Crystal & Space group & Case & Theory & Remark & Result \\
\hline
gas-phase SiH$_{3}$CH$_{2}$CH$_{2}$⁺ production via e⁻ + (CH$_{2}$SiH$_{3}$)$_{2}$ → SiH$_{3}$CH$_{2}$CH$_{2}$⁺ + SiH$_{3}$ + 2e⁻ & - & parent molecule: 1,4-disilabutane & B2GP-PLYP-D3(BJ)//ωB97X-D3(BJ) & not checked against measurements & 0 K thermochemical threshold energy 10.43 eV \\
La$_{3}$V$_{2}$N$_{6}$ & I4/mmm & cell and coordinates from the r²SCAN meta-GGA & PBEsol & - & Sharvin conductance per unit area through the (001) plane 0.0799 ×10¹⁵ S/m²; Sharvin conductance per unit area through the (100) plane 0.301 ×10¹⁵ S/m²; Sharvin conductance per unit area through the (110) plane 0.319 ×10¹⁵ S/m²; Sharvin conductance per unit area through the (101) plane 0.296 ×10¹⁵ S/m²; Sharvin conductance per unit area through the (111) plane 0.316 ×10¹⁵ S/m² \\
pristine Ru(0001) & - & reaction Hf(NMe2)4 → C8H23HfN4* + H* (by C-H scission; Hf(NMe2)4 = tetrakis(dimethylamido)hafnium) at a full inhibitor layer of isopropanol (bound by iPrOH → C3H7O* + ½ H2; 3.8 per nm²), 1.57 nm² supercell, gas pressure 10 Pa & transition-state theory on rev-vdW-DF2//r²SCAN+rVV10 & not checked against measurements; an unconfirmed saddle; the inhibitors move aside, over an unknown barrier; with estimated vibrations & Arrhenius activation energy of the reaction from the adsorbed state at 250 °C 1.09 eV; base-10 logarithm of the unimolecular rate constant from the adsorbed state in s⁻¹ at 250 °C -1.9; log10(k_−1/s⁻¹) for the reverse step at 250 °C 6.7; log10 of the reaction probability at 250 °C -17.2 \\
nickel–yttrium neutral-atom pair in isolation & - & lowest-energy state found, with respect to the isolated atoms & scalar-relativistic LDA & not checked against measurements & E$_{int}$ at R = 2 Å -4.651 eV \\
α-Si$_{3}$N$_{4}$ & - & substitutional silver impurity at the silicon site, Wyckoff 6c, CN = 4 (N), d$_{avg}$ = 1.74 Å, μ$_{i}$ = μ$_{i}$(elemental phase) & HSE06 & not checked against measurements & ΔE$_{f}$(q = -3) with the Fermi energy at the VBM 17.87 eV \\
Ti adatom on a free-standing 1T-TiS$_{2}$ monolayer containing a single top-layer S vacancy & - & - & RPBE on r²SCAN+rVV10 geometries & not checked against measurements; a trap on the path costs more to leave; assumes that the spin changes freely & crossing barrier from the upper face to the lower face, with the landed adatom as initial state 0.93 eV; through-layer migration barrier for an atom landing on the lower face, relative to its landing site 1.42 eV \\
pristine Cu(111) & - & reaction [C2H5O]* + HfCl4 → Cl* + [C2H5O]HfCl3 at a full inhibitor layer of ethanol (bound by EtOH → C2H5O* + ½ H2; 4.7 per nm²), A = 1.48 nm² per cell & rev-vdW-DF2//r²SCAN+rVV10 & not checked against measurements & reaction energy to the adsorbed products, relative to the separated reactants -1.55 eV; net reaction energy with reactants and products at infinite separation -0.94 eV \\
InGaZnO$_{4}$ & P2/m & aluminum–nitrogen defect pair (Al$_\text{Zn}$–N$_\text{O}$), Ga and Zn ordered in rows, charge +1, spin 1/2, on the O site with 2 Ga and 2 Zn at a mean 2.03 Å, about Cs symmetry, nucleus: Al with 4 O at 1.79 to 2.22 Å and 1 N at 1.91 Å, part of the defect, 1.91 Å from the atom with the most spin & DD-PBE0 on HSE06 geometries & - & ²⁷Al nuclear quadrupole coupling constant (NQCC) 6.42 MHz; site spin magnetisation (Voronoi-cell integration) -0.005 electrons \\
substrate-free Hf$_{0.5}$Zr$_{0.5}$O$_{2}$ film with a thickness of 5 cation layers, cut parallel to the (101) plane of the polar Pca21 crystal & - & polar axis along c, alternating Hf and Zr planes, clean surfaces & r²SCAN+rVV10 & not checked against measurements; it may have no barrier to the lower form; only metastable & average metal–oxygen bond distance for O bonded to 2 cations at the positively poled surface 2.01 Å; average Bader charge of 2-fold coordinated O on the positive polar surface -1.25 e; average metal–oxygen bond distance for O bonded to 3 cations at the positively poled surface 2.14 Å; average Bader charge of 3-fold coordinated O on the positive polar surface -1.32 e \\
wurtzite-structure AlN with 6.25% cation-site occupancy by hafnium and 2.08% charge-compensating metal-site vacancies & - & (0001) film, -1% biaxial strain, one Al$_{44}$Hf$_{3}$N$_{48}$ SQS & LDA & the same calculation in r2SCAN+rVV10 missed its lab check & ε∞ (E ⊥ c) 4.68; ion-clamped dielectric constant parallel to c 4.92 \\
germanium (100)-(2×1) surface with one OH group and one hydrogen atom per dimer and the groups lined up on one side of the row & - & band of the Ge-O stretch of O bonded to Ge and Mo (mixed with the skeletal bend at Mo bonded to Cl and three O; one mode per cell) at the reacting site after the step O-H* + MoO2Cl2 → O-MoO2Cl* + HCl, in-plane cell area of 1.3 nm² & rev-vdW-DF2 & the product may have lower forms & average length of the stretching bonds 1.858 Å \\
gas-phase dissociative ionization e⁻ + Si(NMe2)3(OEt) → Si(NMe2)2(OEt) + NMe2⁺ + 2 e⁻ & - & - & r²SCAN-D4//ωB97X-D3(BJ) & not checked against measurements; a ground state's spin is unsure; the ion is taken intact, though it has a lower isomer & 0 K thermochemical threshold energy 12.49 eV \\
O vacancy with 2 added H atoms near the amorphous Al$_{2}$O$_{3}$/bixbyite In$_{2}$O$_{3}$(001) interface & - & site in bixbyite In$_{2}$O$_{3}$, depth 2.4 Å, origin at interface 1 & HSE06 & one site in one model; the passivant doesn't stay bonded at the defect; a nearby site is lower; a lower state of another sort isn't counted; its depth differs with its charge; not checked against measurements & binding energy (positive if bound) relative to 2 free H atoms (Fermi level at the VBM of bixbyite In2O3) 9.40 eV; binding energy (positive if bound) relative to 2 free H atoms (Fermi level at mid-gap of bixbyite In2O3) 6.79 eV \\
atomic O adsorbed on amorphous SiO2 with 4.1 OH per nm² & - & coverage 0.69 per nm² & r²SCAN+rVV10 & distant slab atoms move, so it may depend on the cell's size; one small patch, and a learned potential made the glass; the surface is metastable, as it has a lower form; a bond of the surface opens & shortest adsorbate–surface O–Si distance 1.68 Å; nearest adsorbate O–surface O bond distance 1.47 Å \\
B at the Rh(111)/TiN(111) coincidence interface with N-terminated TiN & - & A = 1.00 nm² per solute, coincidence lattice of 16:13 surface meshes, azimuthal rotation 13.9°, TiN strained by -0.4% and -0.4% & PBEsol & the same calculation in r2SCAN missed its lab check; an idealized interface, with no sites tried inside the TiN & solute-induced change in the work of separation per solute atom in the Rice-Wang model, solute on the Rh side after fracture (negative = embrittling) -0.10 eV \\
MoN & Pnma & neutral molybdenum-site vacancy, element-rich limits at μ$_{i}$ = μ$_{i}$(pure element) or where a vacancy formation energy reaches zero, other compounds neglected & optB86b-vdW on r²SCAN geometries & not checked against measurements; the perfect host can distort, which makes this less sure & formation energy in the Mo-rich limit 1.07 eV; formation energy in the N-rich limit 0.00 eV \\
4H-SiC & - & substitutional iron impurity at the silicon site, 4H structure, h site of the Si sublattice, 1 × 10^20 charge-neutral defects per cm³ & r²SCAN + T-matrix and Boltzmann transport & this method missed its lab check & mean defect-induced phonon scattering rate at 2 THz 0.12 ns⁻¹; mean defect-induced phonon scattering rate at 3 THz 0.72 ns⁻¹; mean defect-induced phonon scattering rate at 4 THz 3.0 ns⁻¹; mean defect-induced phonon scattering rate at 6 THz 63 ns⁻¹; mean defect-induced phonon scattering rate at 8 THz 130 ns⁻¹; mean defect-induced phonon scattering rate at 12 THz 68 ns⁻¹ \\
diffusion of Ti in bulk bcc W & - & - & PBEsol & the same calculation in r2SCAN missed its lab check & diffusion activation energy Q, including any defect formation 5.29 eV \\
Ti$_{3}$SiC$_{2}$ & P6$_{3}$/mmc & substitutional copper impurity at the carbon site & PBEsol on r²SCAN geometries & not checked against measurements & Cu impurity formation energy, referenced to bulk Cu and diamond 4.79 eV \\
amorphous indium gallium zinc oxide with an atomic ratio of In:Ga:Zn = 1:3:2 & - & Ga atom (with a share of the trapped electrons; neighbours O at 1.87, 1.90 and 1.91 Å; nearest metal Ga at 2.49 Å; 4.19 Å from the defect) at interstitial H (charge -1; as a hydroxyl; nearest metals Zn at 2.3 Å, Ga at 2.4 Å, Ga at 2.4 Å, In at 2.8 Å and In at 3.2 Å) & LAK on r²SCAN geometries & such values missed their lab check; a learned potential made the glass; metals trap two of the electrons, and in HSE06 such forms are almost never as stable as charge +1; includes a lasting rearrangement of the glass & C_Q (e²qQ/h) of ⁷¹Ga -21.9 MHz; EFG asymmetry parameter η 0.50 \\
adsorbate-free Si(100) with tilted dimers in a p(2×2) arrangement & - & band of the rock of CH3 bonded to C (mixed with the C-C stretch of CH3 bonded to C; rock of CH3 bonded to N; the 4th highest in wavenumber of 4 such; 2 modes per cell) at the reacting site after the step Hf(NEtMe)4 → Hf(NEtMe)3* + NEtMe*, in-plane cell area of 1.2 nm² & rev-vdW-DF2 & the product may have lower forms & intensity-weighted mean harmonic frequency 877 cm^-1 \\
cleavage of the Ge–H bond in the germanium cluster model Ge(GeH$_{3}$)$_{2}$(OH)–H by HF in aqueous solution & - & microsolvated by 3 additional H2O, c(etchant) = 1 mol/L, direct path without an adduct & LC-ωPBE-D3(BJ)/SMD//B3LYP-D4 & this method missed its lab check; ωB97M-V's barriers for Ge and SiGe are far above those from measured etch rates & Δ‡G at 25 °C (greatest increase from the reactants or any preceding local minimum) 130.6 kJ mol⁻¹; decadic logarithm of the Eyring–Polanyi rate per bond in s⁻¹ at 25 °C with etchant at 1 mol dm⁻³ -10.1 \\
SnFCl⁻ + F dissociation channel of electron attachment to an isolated SnF$_{2}$Cl molecule & - & - & r²SCAN-D4//ωB97X-D3(BJ) & not checked against measurements & 0 K thermochemical threshold energy 1.52 eV \\
TiN(001)/m-HfO$_{2}$(010)/TiN(001) stack with 3.7 extra O atoms per nm² & - & interstitial O (1.7 Å into the monoclinic HfO2(010) from the electrode's outer plane; nearest its centre are O at 0.0 Å, Ti at 1.9 Å and Hf at 2.0 Å) in a stack & PBEsol on r²SCAN geometries & atoms' shifts narrowly missed their lab check; one small model of the interface; includes a wider rearrangement of the stack & initial-state Ti 2p BE with the defect minus that without it, for one atom 1.9 Å from the defect center 0.39 eV; initial-state Hf 4f BE with the defect minus that without it, for one atom 2.0 Å from the defect center -0.44 eV; initial-state Ti 2p BE with the defect minus that without it, for one atom 2.0 Å from the defect center 0.35 eV; defect-induced initial-state O 1s binding-energy shift for one atom 2.4 Å from the defect center (lower-valued of 2 site types at that distance) -0.29 eV; defect-induced initial-state O 1s binding-energy shift for one atom 2.4 Å from the defect center (higher-valued of 2 site types at that distance) -0.11 eV; defect-induced ΔE$_{B}$(N 1s) (initial state, averaged over 2 atoms 2.5 Å from the defect center) -0.22 eV \\
TiN(111) covered by 2/3 ML O + 1/3 ML OH, both on the N sites that continue the bulk lattice & - & O atom (bonded to 3 Ti of the surface) of adsorbed atomic O, θ = 1.08 nm⁻² & RPBE ΔSCF on r²SCAN+rVV10 geometries & its lab check passed, but had no case like this; an idealized termination; a bond of the surface opens & O 1s core-level binding energy relative to E$_{F}$ (calibrated against one experimental peak) 530.56 eV \\
hydrolysis of the Ta–N bond by liquid water in the TaO(OH)$_{2}$-NHTaO(OH)$_{2}$ cluster model of an oxidized tantalum nitride surface & - & pure-water hydrolysis, 3 explicit water molecules added & ωB97M-V/C-PCM//B3LYP-D4 & this method missed its lab check; includes the metal's uptake of water; the metal may hold too few waters; forms with a further bridge, which can be much lower, were left out & ΔG of the reactant complex vs. separated reactants (25 °C) -137.2 kJ mol⁻¹; G(TS) − ΣG(isolated reactants) for Ta–N bond cleavage at 25 °C -86.2 kJ mol⁻¹; Gibbs energy ΔG of the post-reactive complex relative to the reactants at infinite separation (25 °C) -133.9 kJ mol⁻¹ \\
HfO2 & Pca21 & B on O's site, on the 4a site with 3 Hf + 1 O neighbours at a mean 2.21 Å & r²SCAN with HSE06 band edges & such peaks were too low in GaN & vertical emission energy for radiative electron capture by the +4 state 1.49 eV \\
NiSi2 & - & (110) surface, fluorite structure, unreconstructed, terrace ending in a whole Si-Ni-Si layer, vicinal to (111), second lowest-energy edge termination in PBEsol at midway chemical potentials, whose least coordinated atom is Ni with 4 neighbours, with 1 fewer Si atom per period than the crystal and its terraces would have & RPBE on rescaled PBEsol geometries & not checked against measurements & surface energy γ (chemical potentials midway between the pure elements' limits) 1.5 J m-2 \\
decomposition of surface-bound SiF$_{2}$I$_{2}$ to SiF$_{2}$I* and I* on Ru/Si-terminated CsCl-type RuSi (110) & - & - & rev-vdW-DF2 & not checked against measurements; an adsorbed state has a lower form, perhaps behind a barrier & reaction energy with each species adsorbed separately -1.89 eV \\
the second intermediate in the aqueous cleavage of the Si-Si bond of Si(OH)3-SiH3 (a cluster model of silicon) by HF & - & 4 further explicit waters, etchant at 1 mol/L, associative path; at this point: with the bond broken and a new group on the center & B3LYP-D4/C-PCM & - & distance between the central Si and the leaving Si 4.134 Å; silicon–fluorine distance in the new bond 1.612 Å; angle between the newly formed bond and the leaving-group bond 150 degrees \\
single Br-for-Si substitution in the top atomic layer of the Si-terminated (112) facet of tetragonal-phase WSi$_{2}$ & - & off-site relaxation of Br & RPBE on rescaled rev-vdW-DF2 geometries & the same calculation in rev-vdW-DF2 missed its lab check on pure metals & substitutional formation energy E$_{f}$ (μ_Br from gaseous HBr minus 1/2 H$_{2}$, μ_Si from bulk solid Si) -0.21 eV; segregation energy ΔE$_{seg}$ referenced to a like site 4.4 Å beneath the surface (negative values favour this site) -4.90 eV \\
amorphous InGaZn$_{4}$O$_{7}$ capped with amorphous Al$_{2}$O$_{3}$ & - & O atom (bonded to 1 Sn at 1.97 Å, 1 In at 2.15 Å and 2 Zn at 2.15 to 2.25 Å; bonded to the added Sn; 3.6 Å into the amorphous InGaZn4O7 from the interface) at Sn on Zn's site with added H (charge +3; 3.3 Å into the amorphous InGaZn4O7 from the interface) in a stack & HSE06 & one small model of the interface & ground-state intrinsic atomic orbital (IAO) charge on the oxygen atom -1.03 e \\